First-principles data

NbMo<sub>4</sub>SSe<sub>9</sub> in Cm, 2D sheet, layer number N = 1 by r2SCAN+D3(BJ) -> formation enthalpy -0.73 eV atom⁻¹
Mg2Ni3As in P63/mmc, Ag substituting for Mg, 1 in 12 by r2SCAN+SOC (remark: doubtful: it includes the strain energy of another functional's geometry) -> substitution energy E<sub>sub</sub> 1.00 eV